Neutral V_O (site 4 of 4) in orthorhombic HfZr2TiO8 in Cmm2 (supercell of 24 atoms) was studied in PBEsol (remark: doubtful: the moment doesn't fit the electron count, so bands are partly filled on this k-mesh), where its theoretical widest gap near the Fermi level equals 2.590 eV and its theoretical gap between filled and empty levels equals 0.000 eV.

tetragonal HfZrGe2O8 in I-4 was studied in HSE06@PBE, where its theoretical widest gap near the Fermi level equals 5.892 eV and its theoretical gap between filled and empty levels equals 5.892 eV.